First-principles data

At the harmonic transition-state theory on r2SCAN+rVV10//rev-vdW-DF2 level, the reaction Rh(C2H4)(Cp)* → Rh(Cp)* + C2H4* on Rh(100) (remark: the same calculation in rev-vdW-DF2 missed its lab check on barriers; a bond is so stretched that an adsorbate may be little more than its pieces; a pose with a barely broken bond is lower; the barrier may be far too high, as the path may not begin at the reactant's lowest pose) shows a log10 of the forward rate constant in s⁻¹ (200 °C) of 5.3, a log10 of the forward rate constant in s⁻¹ (300 °C) of 6.6 and a log10 of the forward rate constant in s⁻¹ (400 °C) of 7.5.